When the reaction Ir(C2H4)2(Cp)* → Ir(C2H4)2* + (Cp)* on Ir(100) is calculated with RPBE//rev-vdW-DF2 (remark: DFT didn't follow the whole path), the energy barrier for the surface reaction from the adsorbed initial state is 0.18 eV and the apparent activation energy relative to the gas-phase reactant is 0.27 eV.
We ran rev-vdW-DF2 on the reaction Ru(C2H5)Cp(CO)2* → Ru(C2H4)Cp(CO)2* + H* on Ru(10-15) precovered with 8.9 O per nm² (1.69 nm² cell) (remark: this method missed its lab check on clean surfaces' barriers; the layer rearranges into a higher form than its reference, and a lower one may exist; the layer has a lower arrangement that the search missed; the search may have missed a lower arrangement of the layer; further bonds break past the saddle) and found that its energy barrier for the surface reaction from the adsorbed initial state is 1.41 eV.
We ran RPBE//rev-vdW-DF2 on the Al–EtCp bond-breaking step Al(CH3CH(CH2)CH3)2(EtCp)* → Al(CH3CH(CH2)CH3)2* + EtCp* on Al/Ru-terminated RuAl(110) (remark: an adsorbate's ring lies on the surface, and has nearly left its metal) and found that its energy barrier for the surface reaction from the adsorbed initial state is 0.06 eV.
We ran rev-vdW-DF2 on the reaction RhCp(CO)2* → Rh(cyclo[CCHCHCHCH])(CO)2* + H* on Rh(211) precovered with 7.9 NH per nm² (1.78 nm² cell) (remark: this method missed its lab check on clean surfaces' barriers; an adsorbate's ring lies on the surface, and has nearly left its metal; the barrier may be too low, as DFT didn't follow the whole path; DFT didn't follow the whole path; the saddle is mainly another motion than the bond's breaking) and found that its energy barrier for the surface reaction from the adsorbed initial state is 0.93 eV.
When H2* → 2 H* on Si-terminated CoSi2(111) with 9.9 Cl atoms per nm² preadsorbed (1.12 nm² cell) is calculated with optB88-vdW//rev-vdW-DF2 (remark: the same calculation in rev-vdW-DF2 missed its lab check on clean surfaces' barriers; the surface itself rearranges; the layer rearranges into a lower form than its reference; the layer has a lower arrangement that the search missed; the barrier may be too high, as the path starts above the reactants' lowest state; counts from the reactant's rearranged layer; the top may be too high, as its layer is in a higher form than the reactant's; may include a further rebuilding of the surface; DFT didn't follow the whole path), the energy barrier for the surface reaction from the adsorbed initial state is 1.60 eV.
We ran r2SCAN+rVV10//rev-vdW-DF2 on the elementary step HCOOH* → HCO* + OH* on Mo(321) at an Br precoverage of 6.3 nm⁻² (1.11 nm² cell) (remark: the same calculation in rev-vdW-DF2 missed its lab check on clean surfaces' barriers) and found that its energy barrier for the surface reaction from the adsorbed initial state is 0.23 eV, its E_a,rev (from separately adsorbed products) is 1.86 eV and its transition-state destabilisation relative to the clean surface, both energies referenced to the gas (positive = less stable) is 0.81 eV.
We ran r2SCAN+rVV10//rev-vdW-DF2 on the step Si3H8* → SiH3SiH2* + SiH3* on the (111) surface of NiSi, Ni/Si-terminated, precovered with 0.6 iPr-dad per nm² (1.54 nm² cell, iPr-dad: 1,4-diisopropyl-1,4-diazabutadiene) (remark: the same calculation in rev-vdW-DF2 missed its lab check on clean surfaces' barriers; an adsorbed state may be short-lived; a lower path, on which other bonds change too, may exist) and found that its energy barrier for the surface reaction from the adsorbed initial state is 0.32 eV.
When the reaction Si3H8* → SiH3SiHSiH3* + H* on Si-terminated tetragonal MoSi2(112) precovered with 5.6 I per nm² (1.24 nm² cell) is calculated with RPBE//rev-vdW-DF2 (remark: the surface itself rearranges; the barrier may be far too high, as the path may not begin at the reactant's lowest pose; the layer rearranges into a higher form than its reference, and a lower one may exist; the search may have missed a lower arrangement of the layer; the reactant is unbound in this method, so this means little), the energy barrier for the surface reaction from the adsorbed initial state is 2.22 eV.
We ran r2SCAN+rVV10//rev-vdW-DF2 on surface decomposition of CH2N* to CH2* + N* on the Al termination of NiAl(100) (remark: the same calculation in rev-vdW-DF2 missed its lab check) and found that its energy barrier for the surface reaction from the adsorbed initial state is 1.34 eV.
We ran RPBE//rev-vdW-DF2 on the reaction HfH(cyclo[CCHCHCHCH])(NH)* → HfH(cyclo[CCHCHCHCH])* + NH* on Hf/N-terminated HfN(100) and found that its energy barrier for the surface reaction from the adsorbed initial state is 2.22 eV.
When the surface reaction AlCl3I* → AlCl2I* + Cl* over θ-CuAl2(101) (Al/Cu termination) is calculated with optB88-vdW//rev-vdW-DF2 (remark: the same calculation in rev-vdW-DF2 missed its lab check), the energy barrier for the surface reaction from the adsorbed initial state is 0.00 eV.
We ran optB88-vdW//rev-vdW-DF2 on the reaction Ti(CH3CH(CH3)O)4* → Ti(CH3CH(CH3)O)3* + CH3CH(CH3)O* on Si/Ti-terminated C54-TiSi2(131) (axes a < b < c) (remark: the same calculation in rev-vdW-DF2 missed its lab check; the barrier may be too low, as DFT didn't follow the whole path) and found that its energy barrier for the surface reaction from the adsorbed initial state is 0.17 eV and its apparent activation energy relative to the gas-phase reactant is -3.84 eV.
When the dissociation of adsorbed CH3CCHCCH into adsorbed CH3CCHC and CH on the Al-terminated Ni2Al3(10-11) surface is calculated with r2SCAN+rVV10//rev-vdW-DF2 (remark: the same calculation in rev-vdW-DF2 missed its lab check), the energy barrier for the surface reaction from the adsorbed initial state is 1.41 eV.